HISS + transition-state theory with r²SCAN prefactors predicts that interstitial H in loosely packed, low-density amorphous InGaZnO4 (5.53 g/cm³) (168-atom sample no. 5) (remark: a learned potential made the glass; the activation energy is too high, to judge by measurements) has an activation energy of the defect's diffusivity (charge +1, 100 to 400 °C) of 1.70 eV and a log10 of the diffusivity's Arrhenius prefactor in cm²/s (charge +1, 100 to 400 °C) of -1.0.